1. quartz (SiO₂) [No. 154], Pt_Si, charge 0, spin 1, about C2 symmetry, nucleus: O with 1 Si at 1.62 Å and 1 Pt at 1.87 Å, 1.87 Å from the atom with the most spin, mean of 2 alike: r2SCAN on HSE06 geometries (remark: in a test radical the isotropic part was over 25% off the all-electron value) ¹⁷O hyperfine coupling (Axx + Ayy + Azz)/3 -17.9 MHz, ¹⁷O dipolar hyperfine coupling T (A∥ = a_iso + 2T) -18.1 MHz
2. monoclinic HfO2 [P21/c], Al on Hf's site next to N on O's site, charge +3, spin 1/2, on the O site with 3 Hf at a mean 2.08 Å, about C1 symmetry, nucleus: O with 1 N at 1.35 Å and 2 Hf at 2.16 to 2.29 Å, 1.35 Å from the atom with the most spin: DD-PBE0 on HSE06 geometries ¹⁷O hyperfine coupling (Axx + Ayy + Azz)/3 -10.5 MHz, ¹⁷O dipolar hyperfine coupling T (A∥ = a_iso + 2T) -20.6 MHz, ¹⁷O CQ -12.7 MHz, spin density integrated over the atom's Voronoi cell 0.109 electrons